| formula | symmetry | functional | calculated VBM–CBM gap [eV] |
|---|---|---|---|
| Mg3HgB6O13 | Cm | DFT-r2SCAN | 2.97 |